| compound | symmetry | case | theory | remark | result |
|---|---|---|---|---|---|
| Li$_2$AgBiBr$_6$ | #146 | +3% biaxial strain in the (0001) plane, other dimensions held | r2SCAN | without LO-TO splitting | highest optical phonon frequency at Γ 201 cm⁻¹ |
| Au$_2$InSn$_7$ | #1 | - | HISS | - | calculated bandgap 0.00 eV |